{"formula": "NaBaBi intermetallic", "sg": "P-62m", "xc": "r2SCAN", "density [g/cm³]": 5.49, "energy above competing phases [meV/atom]": -77, "cohesive energy [eV/atom]": 2.77}
{"formula": "CsNbBr3", "sg": "P63/mmc", "xc": "HSE06", "largest atomic moment [μB]": 1.74, "magnetisation [T]": 0.00, "lead of parallel spins over the best other order [meV per magnetic atom]": -192}
{"formula": "YMn2As2", "sg": "P-3m1", "xc": "r2SCAN", "volume [Å³ per atom]": 20.2}
{"formula": "LiFeAlH6 (lithium iron aluminum hydride)", "sg": "R3", "xc": "r2SCAN", "net magnetic moment [μB per atom]": 0.00}